At the r2SCAN+rVV10 level, Na2Ca3CeSe6 (C2/m) shows a first-neighbor distance r(Ce–Se) of 2.85 Å, a first-neighbor distance r(Ca–Se) of 2.91 Å and a first-neighbor distance r(Na–Se) of 2.98 Å. According to r2SCAN, AuFe4Hf (F-43m) has a number of electrons in occupied 5d states per Hf atom of 3.3, an occupied Hf 5d band centre relative to EF of -2.63 eV, a number of electrons in occupied 3d states per Fe atom of 6.8, an occupied Fe 3d band centre relative to EF of -2.49 eV, a number of electrons in occupied 5d states per Au atom of 9.5 and an occupied Au 5d band centre relative to EF of -5.30 eV.